Computed values

* Au1 Cu8 (101) (space group I4/mmm, #139), film 9.9 angstroms in thickness: r2SCAN average nearest-neighbor distance 2.457 Å, slab thickness d between the centres of the outermost atoms 8.464 Å, shortest interatomic contact 2.400 Å
* Ge1 Hf1 O4 (space group P21212, #18): HSE06 lattice constant a 4.602 Å, cell length b 5.013 Å, cell parameter along the c axis 5.508 Å, calculated density 8.236 g/cc, average nearest-neighbor distance 1.907 Å, shortest interatomic contact 1.855 Å
* Al3 Au1 Cu1 Ni1 Zr3 (space group P3, #143), neutral vacant Al site, calculated in a cell of 27 atoms: HISS+SOC density of states within about 0.4 eV of the Fermi energy 0.397 states/eV per atom
* Ag2 I4 Te1 (100) (space group I4/m, #87), film 8.0 angstroms in thickness: WC ionization potential 5.8 eV
* Al1 Ca2 Ge1 P1 (space group P21/m, #11), neutral vacant Ge site, 30-atom cell, chemical potentials of the pure elements: r2SCAN energy of formation 2.6 eV
* Li2SnGeS4 (space group Cm), Bi substituting for Sn, 1 in 4: HSE06 (remark: doubtful: it includes the strain energy of another functional's geometry) substitutional energy 1.4 eV
* Co2 Fe2 Ni1 Pt1 (space group P-3m1, #164): PBEsol net spin moment 1.6 μ_B/atom
* NiC4N2H8O4 (space group C2/m, #12), atomically thin sheet, thickness of 2 layers: HSE06 calculated electronic band gap 3.8 eV
* Mn1 Pt6 Y1 (space group P4/mmm, #123), Ag substituting for Pt (next to 4 Mn and 8 Pt), 1 out of 24: HSE06 density of states within about 0.4 eV of the Fermi energy 0.498 states/eV per atom, spin polarization ratio near the Fermi energy -7.82 %, total spin magnetic moment of the cell 22.74 Bohr magnetons, largest local magnetic moment (spin contribution) 4.430 Bohr magnetons
* Co1 Cu1 (space group Pmma, #51): PBEsol+DMFT largest persistent d-electron local moment in the paramagnet 1.086 Bohr magnetons, largest instantaneous d-shell moment m_inst 1.671 Bohr magnetons, quasi-particle mass in units of the bare band mass 3.023
* Co1 Fe1 In2 Ti4 (space group P-1, #2): HSE06 (remark: doubtful: it includes the strain energy of another functional's geometry) Ti2CoIn–Ti2FeIn mixing energy (C2/m endmembers as reference) 17.22 meV atom⁻¹
* Bi1 Cl1 O2 Sr1 (space group P21/m, #11): r2SCAN harmonic average of the effective mass of holes over crystal directions 1.667 m_0